Computed values

When BaIr5La8 in C2/m is calculated with r2SCAN meta-GGA, the average Bader charge of Ba is 0.41 e, the average Bader charge of La is 1.14 e and the average Bader charge of Ir is -1.90 e.
When the 99Ru Mössbauer spectrum of PtRu in P4/nmm is calculated with r2SCAN meta-GGA, the chemical isomer shift of Ru relative to ruthenium metal is -0.07 mm/s, the signed quadrupole coupling constant (QCC) of Ru is -0.04 mm/s, the main component Vzz of the EFG tensor at Ru is -0.49 ×10²¹ V/m² and the electric field gradient asymmetry η at the ruthenium nucleus is 0.00.
We ran r2SCAN+SOC on PRbS4Sr in P21/m and found that its valence-band spin splitting is 0.00 meV, its valence-band spin-splitting strength αv is 0.00 eV Å, its spin-orbit-induced spin splitting in the conduction band is 0.00 meV and its conduction-band spin-splitting coefficient α is 0.00 eV Å.
When Ba4Pd2Ag5 in P2/m is calculated with r2SCAN meta-GGA, the imaginary part of the interband dielectric function at 3 eV is 7.4 and the imaginary part of the interband dielectric function at 5 eV is 3.4.
We ran r2SCAN meta-GGA on TiCu2Au2 in C2/m and found that its density of states at the Fermi level with spin-orbit coupling is 0.47 per eV per atom.
When Au7PdSr2 in P-4m2 is calculated with r2SCAN meta-GGA, the minimum Au–Au interatomic distance is 2.66 Å, the shortest Pd–Au bond length is 2.77 Å and the shortest Sr–Au bond length is 3.19 Å.
When CuScSe2 in C2/m is calculated with r2SCAN meta-GGA, the ratio of bulk to shear moduli (K/G) is 1.82, the longitudinal elastic wave velocity (vl) is 4.48 km s⁻¹, the transverse sound velocity is 2.52 km s⁻¹, the average sound velocity is 2.81 km s⁻¹, the Debye temperature is 304 K and the κph,min is 0.70 W/mK.
When CuMgRuSc in F-43m is calculated with r2SCAN meta-GGA, the optical dielectric constant (real part, 633 nm) is -5.2 and the absorptive part ε2 of the complex permittivity for 633 nm light is 15.
We ran r2SCAN meta-GGA on Mn5PdS8 in F-43m and found that its imaginary part of the interband dielectric function at 0.5 eV is 30, its imaginary part of the interband dielectric function at 0.75 eV is 9.4, its imaginary part of the interband dielectric function at 1 eV is 14, its imaginary part of the interband dielectric function at 1.25 eV is 16, its imaginary part of the interband dielectric function at 1.5 eV is 13 and its imaginary part of the interband dielectric function at 2 eV is 8.8.
When K3P2Pt in C2/c is calculated with r2SCAN+rVV10, the L* (CIELAB colour) is 57, the a* coordinate in CIELAB color space is 3, the CIE b* is 1 and the chroma in the CIE L*a*b* colour space is 3.
When V6MnAl in Pm-3 is calculated with r2SCAN meta-GGA, the E_f is -0.14 eV/atom.
We ran r2SCAN+SOC on I4InSb in C2/m and found that its r²SCAN bandgap including SOC is 0.72 eV.